DFT results

Compound  Symmetry  Case  Functional  Remark  Result
trimolybdenum silicide  Pm-3n, cubic  La diffusion by exchange with a vacancy, substitutional on the Mo site, paired with V_Mo  optB86b-vdW on r2SCAN geometries  not checked against measurements; activation energies built on it missed their lab check  diffusion barrier along [010] 4.71 eV; upper-bound activation energy for migration in three dimensions 5.08 eV; E<sub>saddle</sub>,max (solute hops) − E<sub>min</sub> (solute–vacancy pair) 4.71 eV
molybdenum monocarbide  P-6m2, hexagonal  interstitial Ge (Ge<sub>i</sub>) diffusion  RPBE on r2SCAN geometries  not checked against measurements  activation energy for migration within the (001) plane 1.56 eV; upper-bound activation energy for migration in three dimensions 4.47 eV; dissolution energy of Ge at the rate-limiting saddle point (reference: bulk germanium) 8.56 eV; ΔE (true interstitial − most stable form, on a host atom's site) 0.84 eV; E<sub>m</sub> for the direct interstitial mechanism, solute never residing on a host site 3.58 eV
diffusion of the interstitial C along the coincidence interface of Si-terminated CoSi2(111) with bcc Ta(110)  -  5:8 lattice match, 24.7° rotation, strains of 0.5% and -1.5% in Ta  RPBE  the same calculation in r2SCAN missed its lab check; an idealized interface; the defect probably lies lower away from the interface  migration energy barrier in the [-101] direction 1.20 eV; migration energy barrier in the [1-21] direction 1.20 eV
Ni<sub>2</sub>Al<sub>3</sub>  P-3m1, trigonal  Cd diffusion by exchange with a vacancy, starting from an Cd_Ni–V_Ni pair, whose minimum-energy arrangement puts Cd on the Al sublattice  RPBE on r2SCAN geometries  not checked against measurements; an upper bound; activation energies built on it missed their lab check  activation energy for migration within the (001) plane 2.26 eV; upper-bound activation energy for migration in three dimensions 2.72 eV; E<sub>saddle</sub>,max (solute hops) − E<sub>min</sub> (solute–vacancy pair) 1.81 eV
TaN  P-6m2  Y migration by the vacancy mechanism, on Ta's site, paired with a vacancy of Ta  RPBE on r2SCAN geometries  not checked against measurements; activation energies built on it missed their lab check  activation energy for migration within the (001) plane 3.69 eV; upper-bound activation energy for migration in three dimensions 3.91 eV; E<sub>saddle</sub>,max (solute hops) − E<sub>min</sub> (solute–vacancy pair) 1.71 eV
NbAl3  I4/mmm  Ni migration by the vacancy mechanism, on Al's site, paired with a vacancy of Al  r²SCAN  not checked against measurements; activation energies built on it missed their lab check  activation energy for migration within the (001) plane 1.76 eV; upper-bound activation energy for migration in three dimensions 1.85 eV; E<sub>saddle</sub>,max (solute hops) − E<sub>min</sub> (solute–vacancy pair) 1.76 eV
niobium disilicide  P6<sub>2</sub>22, hexagonal  Au diffusion by exchange with a vacancy, substitutional on the Si site, paired with V_Si  r²SCAN  not checked against measurements; activation energies built on it missed their lab check  diffusion barrier along [001] 0.93 eV; upper-bound activation energy for migration in three dimensions 1.07 eV; E<sub>saddle</sub>,max (solute hops) − E<sub>min</sub> (solute–vacancy pair) 0.65 eV
ruthenium monosilicide  Pm-3m, cubic  Zn diffusion by exchange with a vacancy, substitutional on the Si site, paired with V_Si  r²SCAN  not checked against measurements; activation energies built on it missed their lab check  activation energy for migration in three dimensions 1.98 eV; E<sub>saddle</sub>,max (solute hops) − E<sub>min</sub> (solute–vacancy pair) 1.98 eV
Ti  P63/mmc  Os migration by the vacancy mechanism, on Ti's site, paired with a vacancy of Ti  RPBE on r2SCAN geometries  not checked against measurements; a lower path may be missing  activation energy for migration within the (001) plane 0.90 eV; upper-bound activation energy for migration in three dimensions 0.99 eV; E<sub>saddle</sub>,max (solute hops) − E<sub>min</sub> (solute–vacancy pair) 0.90 eV
diffusion of the pair of substitutional Sb and a vacancy on Si sites along the coincidence interface of tetragonal WSi2(110) with Ti-terminated TiN(111)  -  4:9 heterointerface supercell, azimuthal angle 0.2°, misfit strain of 1.2% and 0.4% accommodated in TiN  RPBE  the same calculation in r2SCAN missed its lab check; an idealized interface  migration energy barrier in the [-111] direction 2.44 eV; activation energy for in-plane migration normal to [-111] 2.44 eV; excess migration barrier over bulk for the easiest direction 1.46 eV; migration barrier in the easiest direction minus the bulk's, plus the segregation energy 0.46 eV
diffusion of the Si self-interstitial along the (113) twin boundary in C54 TiSi2  -  with a the shortest axis and c the longest  r²SCAN  not checked against measurements  migration energy barrier in the [1-10] direction 0.91 eV; activation energy for in-plane migration normal to [1-10] 0.97 eV; excess migration barrier over bulk for the easiest direction 0.84 eV; migration barrier in the easiest direction minus the bulk's, plus the segregation energy -1.14 eV
TaB2  P6/mmm  W migration by the vacancy mechanism, on Ta's site, paired with a vacancy of Ta  r²SCAN  not checked against measurements; the ideal crystal is unstable in this method; activation energies built on it missed their lab check  activation energy for migration within the (001) plane 5.69 eV; upper-bound activation energy for migration in three dimensions 8.17 eV; E<sub>saddle</sub>,max (solute hops) − E<sub>min</sub> (solute–vacancy pair) 5.13 eV
tungsten carbide  P-6m2, hexagonal  Ir diffusion by exchange with a vacancy, substitutional on the C site, paired with V_C  optB86b-vdW on r2SCAN geometries  not checked against measurements; activation energies built on it missed their lab check  activation energy for migration within the (001) plane 3.95 eV; upper-bound activation energy for migration in three dimensions 4.98 eV; E<sub>saddle</sub>,max (solute hops) − E<sub>min</sub> (solute–vacancy pair) 3.95 eV
3C-gallium phosphide  -  diffusion of the S<sub>P</sub>-V<sub>P</sub> complex, path: the lowest for long-range travel, charge -2  HSE06  not checked against measurements  migration barrier 3.01 eV
hafnium carbide  Fm-3m, cubic  Sn diffusion by exchange with a vacancy, substitutional on the Hf site, paired with V_Hf  r²SCAN  not checked against measurements; a lower resting form isn't counted; a lower path may be missing; activation energies built on it missed their lab check  activation energy for migration in three dimensions 5.60 eV; E<sub>saddle</sub>,max (solute hops) − E<sub>min</sub> (solute–vacancy pair) 2.16 eV
NiSi2  Fm-3m  Sb migration by the interstitial mechanism  r²SCAN  not checked against measurements  activation energy for migration in three dimensions 1.69 eV; dissolution energy of Sb at the rate-limiting saddle point (reference: bulk antimony) 8.17 eV
ditungsten carbide  P-31m, trigonal  Rh diffusion by exchange with a vacancy, substitutional on the W site, paired with V_W  r²SCAN  not checked against measurements; activation energies built on it missed their lab check  diffusion barrier along [001] 3.06 eV; upper-bound activation energy for migration in three dimensions 3.32 eV; E<sub>saddle</sub>,max (solute hops) − E<sub>min</sub> (solute–vacancy pair) 1.89 eV
diffusion of the O vacancy along the Σ13 (510)[001] symmetric tilt grain boundary in rock-salt MgO  -  with charge +2  HSE06  the same calculation in r2SCAN missed its lab check; no finite-size charge correction  migration energy barrier in the [001] direction 1.46 eV; migration energy barrier in the [1-50] direction 2.30 eV; excess migration barrier over bulk for the easiest direction -0.70 eV
interstitial F diffusion along the (101) twin boundary in MnP-type NiSi  -  -  r²SCAN  not checked against measurements; a path might leave an antisite behind; some host atoms leave their sites in the lowest form  migration energy barrier in the [010] direction 1.41 eV; migration energy barrier in the [-101] direction 1.44 eV; excess migration barrier over bulk for the easiest direction 0.74 eV; migration barrier in the easiest direction minus the bulk's, plus the segregation energy -1.73 eV
in-plane migration of the B interstitial along the Σ3 (112)[1-10] symmetric tilt boundary of CsCl-structure NiAl  -  -  PBEsol  not checked against measurements  migration energy barrier in the [1-10] direction 1.47 eV; migration energy barrier in the [11-1] direction 1.75 eV; excess migration barrier over bulk for the easiest direction 1.32 eV; migration barrier in the easiest direction minus the bulk's, plus the segregation energy -0.50 eV
tantalum carbide  Fm-3m, cubic  Os diffusion by exchange with a vacancy, substitutional on the C site, paired with V_C  PBEsol on r2SCAN geometries  not checked against measurements; activation energies built on it missed their lab check  activation energy for migration in three dimensions 2.63 eV; E<sub>saddle</sub>,max (solute hops) − E<sub>min</sub> (solute–vacancy pair) 1.43 eV
titanium silicon carbide  P6<sub>3</sub>/mmc, hexagonal  Hf diffusion by exchange with a vacancy, substitutional on the Si site, paired with V_Si  RPBE on r2SCAN geometries  not checked against measurements; activation energies built on it missed their lab check  activation energy for migration within the (001) plane 1.00 eV; E<sub>saddle</sub>,max (solute hops) − E<sub>min</sub> (solute–vacancy pair) 1.00 eV
divanadium nitride  P-31m, trigonal  interstitial Ti (Ti<sub>i</sub>) diffusion  HSE06 on r2SCAN geometries  not checked against measurements; a lower path may be missing; a hybrid on so coarse a k-mesh is unreliable in a metal  activation energy for migration in three dimensions 1.86 eV
diffusion of the substitutional P–Rh-vacancy pair along the Σ3 (112)[1-10] STGB of CsCl-type RhAl  -  -  r²SCAN  not checked against measurements; a path might leave an antisite behind  migration energy barrier in the [1-10] direction 3.31 eV; migration energy barrier in the [11-1] direction 3.55 eV; excess migration barrier over bulk for the easiest direction -0.23 eV; migration barrier in the easiest direction minus the bulk's, plus the segregation energy -2.07 eV
silver  Fm-3m, cubic  Bi diffusion by exchange with a vacancy, substitutional on the Ag site, paired with V_Ag  optB86b-vdW on r2SCAN geometries  not checked against measurements  activation energy for migration in three dimensions 0.67 eV; E<sub>saddle</sub>,max (solute hops) − E<sub>min</sub> (solute–vacancy pair) 0.43 eV; solute–vacancy binding enthalpy at 0 K (positive when the pair is bound) 0.22 eV
rhombohedral lanthanum aluminate  -  interstitial Li (Li<sub>i</sub>) diffusion, path: the lowest for long-range travel, charge +1  HSE06  not checked against measurements  migration barrier 0.62 eV
WSi2  I4/mmm  W vacancy  PBEsol  the same calculation in r2SCAN missed its lab check on diffusion in compounds  activation energy for migration within the ab plane 5.96 eV; migration energy E<sub>m</sub> (∥ c) 7.48 eV
HfSiO4  I41/amd  S migration by the interstitial mechanism, path: the lowest for long-range travel along one line, charge +2  PBEsol  not checked against measurements  migration barrier 1.52 eV; migration volume ΔV<sub>m</sub> = ∂E<sub>m</sub>/∂P 2.5 Å³; dE_m/dε for in-plane biaxial strain, (001) plane (ε > 0 in tension) -177 meV/%; lower limit over orientations of the slope of hopping barrier versus tensile strain, uniaxial loading along [100] -100 meV/%; upper limit over orientations of the slope of hopping barrier versus tensile strain, uniaxial loading along [100] -67 meV/%
molybdenum phosphide  P-6m2, hexagonal  Au diffusion by exchange with a vacancy, substitutional on the P site, paired with V_P  PBEsol on r2SCAN geometries  not checked against measurements; activation energies built on it missed their lab check  activation energy for migration within the (001) plane 1.75 eV; upper-bound activation energy for migration in three dimensions 4.34 eV; E<sub>saddle</sub>,max (solute hops) − E<sub>min</sub> (solute–vacancy pair) 1.72 eV
dinickel silicide  Pnma, orthorhombic  Cu diffusion by exchange with a vacancy, Ni sublattice, paired with V_Ni, lattice parameters b < a < c  PBEsol on r2SCAN geometries  not checked against measurements; activation energies built on it missed their lab check  diffusion barrier along [010] 1.26 eV; upper limit of the migration energy within the (100) plane 1.29 eV; upper-bound activation energy for migration in three dimensions 1.49 eV; E<sub>saddle</sub>,max (solute hops) − E<sub>min</sub> (solute–vacancy pair) 1.26 eV
dimolybdenum carbide  Pbcn, orthorhombic  interstitial Ge (Ge<sub>i</sub>) diffusion, setting with a shortest and b longest  optB86b-vdW on r2SCAN geometries  not checked against measurements  diffusion barrier along [001] 1.04 eV; activation energy for migration in three dimensions 2.07 eV; dissolution energy of Ge at the rate-limiting saddle point (reference: bulk germanium) 5.75 eV
rhenium  P6<sub>3</sub>/mmc, hexagonal  Bi diffusion by exchange with a vacancy, substitutional on the Re site, paired with V_Re  optB86b-vdW on r2SCAN geometries  not checked against measurements  activation energy for migration in three dimensions 2.06 eV; E<sub>saddle</sub>,max (solute hops) − E<sub>min</sub> (solute–vacancy pair) 0.71 eV; solute–vacancy binding enthalpy at 0 K (positive when the pair is bound) 0.86 eV